Q: What does r2SCAN give for LiAg$_2$VO$_4$ (I4/mmm, no. 139)?
A: The E$_{form}$ is -1.5 eV atom⁻¹.

Q: What does r2SCAN+U give for CaFeO3 (P63/mmc)?
A: The incompressibility is 135 GPa.

Q: What does r2SCAN give for Na$_2$Cd$_2$OTe$_2$ (C2/m, no. 12)?
A: The calculated band-gap energy is 1.0 eV.

Q: What does r2SCAN give for Ru2WO6 (Pbcn)?
A: The E$_{form}$ is -1.6 eV atom⁻¹.

Task: estimate the r2SCAN+U result for Nb$_2$VO$_6$ (Pbcn, no. 60).
Answer: maximum on-site magnetic moment 2.12 μB, J$_s$ 0.00 T and energy change from FM to the most stable non-FM ordering -33.8 meV per magnetic atom

Task: estimate the r2SCAN+U result for NiIn$_3$O$_6$ (P$\bar{1}$, no. 2).
Answer: mass density 6.91 g/cm³, decomposition energy (negative if stable) 68 meV per atom and DOS at E$_F$ 0.07 per eV per atom

Q: What does revTPSS give for TiFeRhGa (F$\bar{4}$3m, no. 216)?
A: The magnetic moment is 0.0 μB per atom.

Q: What does r2SCAN give for CaRuInGe2 (I4/mmm)?
A: The magnetic moment is 0.0 μB per atom.

Q: What does r2SCAN+rVV10 give for Sr$_2$AuCdSnBi (P3m1, no. 156)?
A: The magnetic moment is 0.0 μB per atom.

Task: estimate the r2SCAN+rVV10 result for In$_3$Te$_4$I (C2, no. 5).
Answer: E$_{form}$ -0.4 eV atom⁻¹

Q: What does r2SCAN give for NiAlGe$_2$ (I4/mmm, no. 139)?
A: The E$_{form}$ is -0.2 eV atom⁻¹.

Task: estimate the r2SCAN+rVV10 result for Cu$_3$WSe$_5$ (P$\bar{3}$, no. 147).
Answer: E$_{form}$ -0.3 eV atom⁻¹

Task: estimate the r2SCAN+rVV10 result for Ga$_2$O$_2$(SeO$_3$) (C2/m, no. 12).
Answer: volume per atom 12 A^3/atom

Q: What does r2SCAN+rVV10 give for GeWO5 (P21/c)?
A: The E$_{form}$ is -2.1 eV atom⁻¹.

Task: estimate the r2SCAN result for Al2Ge (Pmma).
Answer: E$_{form}$ 0.0 eV atom⁻¹

Task: estimate the HSE06 result for YAl$_3$O$_6$ (Pmc2$_1$, no. 26).
Answer: calculated smallest valence-to-conduction band separation at the same k-point 6.16 eV

Q: What does r2SCAN give for Ti$_2$Nb$_3$Te$_4$ (C2/m, no. 12)?
A: The E$_{form}$ is -0.6 eV atom⁻¹.

Task: estimate the r2SCAN result for Co15Ni2Pd (P-62m).
Answer: volume per atom 11 A^3/atom

Q: What does r2SCAN give for rutile niobium dioxide (P4$_2$/mnm, no. 136)?
A: The mass density is 5.87 g/cm³, the cohesive energy (E$_{coh}$) is 6.78 eV atom⁻¹ and the DOS at E$_F$ is 0.48 per eV per atom.
Experiment gives NbO2 (P42/mnm) a density of 5.9 g/cm³ (rutile type). Experiment gives NbO2 (tetragonal, I41/a) a cohesive energy of 6.9272 eV per atom (0 K).

Task: estimate the r2SCAN result for Ba$_2$CaRuSb$_3$ (P3m1, no. 156).
Answer: E$_{form}$ -0.9 eV atom⁻¹

Q: What does r2SCAN give for LaIn$_3$O$_6$ (Ia$\bar{3}$, no. 206)?
A: The mass density is 6.70 g/cm³, the decomposition energy (negative if stable) is 112 meV per atom and the cohesive energy (E$_{coh}$) is 5.03 eV atom⁻¹.

Q: What does r2SCAN give for FeCoAl4 (C2/m)?
A: The rigidity modulus is 107 GPa and the tensile modulus is 262 GPa.

Q: What does r2SCAN give for the (110) surface of Ba$_4$Mn$_2$TaSbO$_{11}$F (Cm, no. 8)?
A: The surface energy per unit area is 1.0 J m-2.

Task: estimate the HSE06 result for Mn$_2$ZrO$_6$ (P4$_2$/mnm, no. 136).
Answer: calculated band-gap energy 2.0 eV

Q: What does r2SCAN give for the (11$\bar{2}$0) surface of VBN$_2$ (R3m, no. 160)?
A: The surface energy per unit area is 2.2 J m-2.

Q: What does r2SCAN give for NiNb2N4 (Pmc21)?
A: The maximum on-site magnetic moment is 1.46 μB and the J$_s$ is 0.00 T.

Task: estimate the r2SCAN result for Mn3Ni2Be20Al5 (C2).
Answer: mass density 3.59 g/cm³, decomposition energy (negative if stable) -18 meV per atom, cohesive energy (E$_{coh}$) 4.02 eV atom⁻¹ and DOS at E$_F$ 0.28 per eV per atom

Task: estimate the r2SCAN result for Zr$_3$Ti$_3$Cr$_6$Ge$_5$Si (P$\bar{6}$2m, no. 189).
Answer: mass density 6.55 g/cm³, decomposition energy (negative if stable) 66 meV per atom, cohesive energy (E$_{coh}$) 4.74 eV atom⁻¹ and DOS at E$_F$ 0.45 per eV per atom

Q: What does r2SCAN give for the (112) surface of CoRhSi (Pnma, no. 62)?
A: The surface energy per unit area is 2.1 J m-2.

Task: estimate the r2SCAN result for ScMo$_3$Mn$_8$Al$_6$C$_6$ (Cm, no. 8).
Answer: rigidity modulus 104 GPa and tensile modulus 239 GPa

Q: What does r2SCAN give for BeGa$_2$SiN$_4$ (Pc, no. 7)?
A: The mass density is 4.89 g/cm³, the decomposition energy (negative if stable) is 68 meV per atom and the cohesive energy (E$_{coh}$) is 5.12 eV atom⁻¹.

Task: estimate the r2SCAN result for RhSi3 (C2/c).
Answer: mass density 5.44 g/cm³, cohesive energy (E$_{coh}$) 5.09 eV atom⁻¹ and DOS at E$_F$ 0.327 per eV per atom